InN:O (P63mc, [O] = 2.0×10²¹ cm⁻³, 6.25% of N sites), regularly spaced neutral dopants, constrained to the pristine r2SCAN cell, no SO coupling by r²SCAN (remark: not checked against measurements) => number of free electrons per dopant 1
In_Cd-doped wurtzite CdSe (P63mc, 6.25% of Cd sites, 1.1×10²¹ cm⁻³), without spin-orbit coupling, r2SCAN+rVV10 cell size and shape kept as before doping, periodically spaced neutral dopants by LAK on r²SCAN geometries (remark: not checked against measurements) => number of free electrons per dopant 1
Ga_Cd-doped wurtzite CdS (P63mc, 6.25% of Cd sites, 1.2×10²¹ cm⁻³), without spin-orbit coupling, r2SCAN+rVV10 cell size and shape kept as before doping, periodically spaced neutral dopants by HSE06 on r²SCAN geometries (remark: not checked against measurements) => number of free electrons per dopant 1, computed band gap of the undoped host 2.218 eV
GaN:Cl (P63mc, [Cl] = 1.2×10²¹ cm⁻³, 2.78% of N sites), regularly spaced neutral dopants, constrained to the pristine r2SCAN cell, no SO coupling by HSE06 on r²SCAN geometries (remark: not checked against measurements) => number of free electrons per dopant 2, computed band gap of the undoped host 3.199 eV
crystalline InGaZnO<sub>4</sub> (R3m) at a substitutional Ce doping level of 1.4×10²¹/cm³ (In-site fraction 11.1%), Ga/Zn layer-ordered crystal, periodic neutral dopants, pristine r2SCAN cell, no SOC by r²SCAN (remark: not checked against measurements; one dopant per cell can't show mixed charge states; dopant states pin the Fermi level, so the carrier count is an estimate) => number of free electrons per dopant 0.34
BP (F-43m) with 3.12% of the P atoms replaced by Se (1.3×10²¹ cm⁻³), regularly spaced neutral dopants, constrained to the pristine r2SCAN cell, no SO coupling by r²SCAN (remark: not checked against measurements) => number of free electrons per dopant 1
MgZnO<sub>2</sub> (Pmc21) with 6.25% of the Zn sites occupied by In (1.3×10²¹ cm⁻³), ordered alloy supercell, periodic charge-neutral doping, pristine r2SCAN lattice constants, SOC not included by r²SCAN (remark: not checked against measurements) => number of free electrons per dopant 1
Al-doped Zn<sub>2</sub>SnO<sub>4</sub> (P<sub>4122</sub>), 12.5% Al_Zn, 3.1×10²¹ cm⁻³, neutral dopant in a periodic supercell, site coordinated by 6 O, undoped r2SCAN lattice parameters, without SOC by LAK on r²SCAN geometries (remark: not checked against measurements) => number of free electrons per dopant 1